Computed values

a mean-field microkinetic model on r2SCAN+rVV10//rev-vdW-DF2 (worse than guessing on published processes) run on thermal ALD of Ru on Ru(10-15) from Ru(2,3-dimethylbutadiene)(CO)3, followed by N2H4, doses: 10 Pa for 2 s then 100 Pa for 10 s, with 5 s purges, dmbd: 2,3-dimethylbutadiene (remark: this model missed its lab check; every site acts as a step edge in the model; the model has no sink for the precursor's carbon, so any that stays limits growth; no growth of Ru, with solid C favoured; that may be false, as this functional puts deposition too far uphill) finished: net GPC (Ru, 300 °C) = 0.024 atoms/nm²